Calculated properties

orthorhombic AlCo6Fe5 (Immm, #71) / r²SCAN+DMFT at 600 K with a fixed double counting, paramagnetic, with an assumed rate for phonons / ρ(T = 600 K) calculated within DMFT 125 μΩ·cm / DFT+DMFT thermopower S(600 K) -8 μV/K
β-manganese monoboride / r²SCAN+DMFT at 600 K with a fixed double counting, paramagnetic, with an assumed rate for phonons / ρ(T = 600 K) calculated within DMFT 89 μΩ·cm
inverse Heusler CoFe2Si / r²SCAN+DMFT at 600 K with a fixed double counting, paramagnetic, with an assumed rate for phonons / ρ(T = 600 K) calculated within DMFT 181 μΩ·cm / DFT+DMFT thermopower S(600 K) -31.2 μV/K
tetragonal Fe4Mn3 (I4/mmm, #139) / r²SCAN+DMFT at 600 K with a fixed double counting, paramagnetic, with an assumed rate for phonons / ρ(T = 600 K) calculated within DMFT 92 μΩ·cm / DMFT thermopower in the paramagnetic state at 600 K -2 μV/K
hexagonal Mn6Sn6Zr (P6/mmm, #191) / r²SCAN+DMFT at 600 K with a fixed double counting, paramagnetic, with an assumed rate for phonons / ρ(T = 600 K) calculated within DMFT 214 μΩ·cm / DMFT thermopower in the paramagnetic state at 600 K -1 μV/K
orthorhombic FeHoRu (Imma, #74) / r²SCAN+DMFT at 600 K with a fixed double counting, paramagnetic, with an assumed rate for phonons / ρ(T = 600 K) calculated within DMFT 95 μΩ·cm
Mn3Pt5 (Cmmm) / r²SCAN+DMFT at 600 K with a fixed double counting, paramagnetic, with an assumed rate for phonons / ρ(T = 600 K) calculated within DMFT 78 μΩ·cm / DFT+DMFT thermopower S(600 K) 14.4 μV/K
tetragonal Al2Cr3Mn (P4/mmm, #123), double counting: fixed, bands: r2scan, kelvin: 600 / r²SCAN+DMFT at 600 K with a fixed double counting, paramagnetic, with an assumed rate for phonons / ρ(T = 600 K) calculated within DMFT 125 μΩ·cm / DFT+DMFT thermopower S(600 K) -6.9 μV/K